Simulation summary

compound, symmetry, method, result
cubic ThNH, "F-43m, no. 216", DFT (r2SCAN), E_form -1.46 eV per atom
cubic KUO₃, "Pm-3m, no. 221", r2SCAN+U, atomic volume 16.0 Å3/atom